Calculated properties

formula & symmetry & theory & remark & ΔE$_{f}$ [eV per atom] & measured \\
\hline
ordered NiS$_{0.5}$Te$_{0.5}$ & No. 160 & LDA & doubtful: it includes the strain energy of another functional's geometry & -0.19 & - \\
In2Ga3As4Sb & R3m & PBEsol & - & -0.20 & - \\
Al$_{8}$N$_{2}$As$_{4}$SbP & No. 42 & LDA & doubtful: it includes the strain energy of another functional's geometry & -0.49 & - \\
In$_{6}$Te$_{5}$S & No. 8 & PBE+D3(BJ) & - & -0.31 & - \\
Si$_{5}$C$_{3}$Ge$_{2}$ & No. 8 & r2SCAN & - & 0.16 & - \\
NaCu$_{4}$Sb$_{2}$ & No. 166 & PBE & - & -0.09 & - \\
Mg$_{3}$SbAs & No. 67 & PBEsol+D3(BJ) & - & -0.31 & - \\
ordered Mg$_{0.5}$Zn$_{0.5}$SiAs$_{2}$ & No. 82 & r2SCAN & doubtful: it includes the strain energy of another functional's geometry & -0.34 & - \\
Al6Ga2PAs7 & Cm & MACE-MPA-0 (machine-learned potential) & - & -0.47 & - \\
ordered AlAs$_{0.6}$Sb$_{0.4}$ & No. 8 & PBEsol & - & -0.29 & - \\
HfGeSi2O8 & I-4m2 & PBEsol & - & -2.61 & - \\
cobalt diphosphide & No. 14 & r2SCAN & - & -0.53 & - \\
Au$_{3}$CuSn$_{4}$ & No. 12 & PBEsol & - & -0.19 & - \\
Re2WMoO12 & P4mm & PBEsol & - & -1.89 & - \\
Pt3Ge2 & Cmcm & PBEsol & - & -0.46 & - \\
BiSb3Te6 & Pm & LDA & doubtful: it includes the strain energy of another functional's geometry & -0.12 & - \\
antifluorite K2ReCl6 & Fm-3m & SevenNet-0 (machine-learned potential) & not the ground state & -1.37 & formation enthalpy = -1310.4 kJ/mol, or -1.509 eV/atom (298 K) \\
ordered Na$_{0.75}$Li$_{0.25}$Br$_{0.75}$Cl$_{0.25}$ & No. 160 & PET-OMat-S (machine-learned potential) & - & -1.70 & - \\
ordered In$_{0.5}$Ga$_{0.5}$Se & No. 8 & PBE+D3(BJ) & - & -0.46 & - \\
PdPtSi$_{2}$ & No. 31 & PBE & - & -0.61 & - \\
B2 NiMn & Pm-3m & PET-OMat-S (machine-learned potential) & - & -0.07 & - \\
Hg$_{3}$AsSe$_{3}$SI & No. 186 & PBEsol+D3(BJ) & doubtful: it includes the strain energy of another functional's geometry & -0.25 & - \\
Ag2Mg3Zn & P63/mmc & PBEsol & - & 0.05 & - \\
CdMgTe2 & P3m1 & LDA & - & -0.56 & - \\